First-principles data

We ran r²SCAN+U on LiMn(PO4)2 (P-1) and found that its average volume per atom is 10 A^3/atom. When RbCo2O4 (Pmmn) is calculated with r²SCAN+U, the average volume per atom is 13 A^3/atom. When Rb3RuOF5 (I4mm) is calculated with r2SCAN meta-GGA, the average volume per atom is 19 A^3/atom. We ran r²SCAN+rVV10 on CrSe3 (P21/c) and found that its average volume per atom is 22 A^3/atom. We ran r²SCAN+U on Cs2Li2FeO4 (P-1) and found that its average volume per atom is 17 A^3/atom. When Y2FeAl8 (P4/mmm) is calculated with r2SCAN meta-GGA, the average volume per atom is 18 A^3/atom. We ran r²SCAN+rVV10 on PdRh2Te6 (P-31m) and found that its average volume per atom is 24 A^3/atom. When PtAu2Zn7 (P3m1) is calculated with r2SCAN meta-GGA, the average volume per atom is 17 A^3/atom.